compound  symmetry  system  method  remark  result
Y2TiRh3  P4/mmm, No. 123  -  PET-OMat-S (machine-learned potential)  -  compression modulus 128 GPa
AuSbS2  Pm, No. 6  -  HSE06+D3  -  computed minimum vertical band gap 1.656 eV
Ge13C  I-4m2, No. 119  -1% biaxial strain in the (001) plane  AM05  -  density of states within about 0.4 eV of the Fermi energy 0.081 states/eV per atom
WMoVC3  P-6, No. 174  -  PBEsol  -  formation energy from the elements -0.2 eV per atom
famatinite-type In3GaAs4  -  -  HSE06  doubtful: it includes the strain energy of another functional's geometry  formation energy from the elements -0.4 eV per atom
Y2ScAlO6  R-3, No. 148  -  r²SCAN  without LO-TO splitting  highest phonon wavenumber at q = 0 (without LO–TO splitting) 730 cm-1
La4Ru4Si3Ge  I4mm, No. 107  at 1 GPa  r²SCAN+SOC  -  cell volume per atom 21 Å^3/atom
MgHg3Te4  P-43m, No. 215  -  HSE06  -  maximum phonon frequency at Γ (simulation cell) 241.5 cm-1
In5P4Sb  Imm2, No. 44  -2.4% biaxial strain in the (100) plane  GFN1-xTB (tight binding)  -  lowest zone-centre optic mode frequency (negative when imaginary) -28.25 cm-1
Ba2OsBiO6  R-3, No. 148  at 3 GPa  HSE06  not the ground state  cell volume per atom 15 Å^3/atom
Ga5PAsSb3  R3m, No. 160  +1% uniaxial strain along [11-20]  PET-OMat-S (machine-learned potential)  -  lowest zone-centre optic mode frequency (negative when imaginary) 34.17 cm-1
CsRb4Cl5  Immm  -  PBEsol  -  one-third of the trace of the high-frequency dielectric tensor 2.416; n_avg (long-wavelength limit, mean over directions) 1.554
MgCu3B  Amm2  -  PBEsol  -  cell volume per atom 12 Å^3/atom
lithium hexafluorotitanate  P-31m, No. 162  -  HSE06  doubtful  hole eff. mass (directional harmonic avg.) 2.097 m0
Na2PbGeTe3Se  Cm, No. 8  -  PBEsol  -  compression modulus 24 GPa
Y2Mn2CoCuGe4  C222, No. 21  -  PBEsol  -  cell volume per atom 16 Å^3/atom